Calculated properties

Calculations on W₂Be₂C₃ (P6₃/mmc, #194) (ion: Be, by: vacancy) with the learned potential PET-MAD (on structures that it relaxed and DFT didn't) yield a MLIP energy barrier for beryllium migration via the vacancy mechanism of 0.98 eV.